{"compound": "Eu2BiSb2", "space_group": "Immm, no. 71", "system": "under 2 GPa", "method": "PBEsol", "distance from Eu to its farthest first-shell neighbor [Å]": 3.314, "dilatation ΔV/V [%]": -3.765}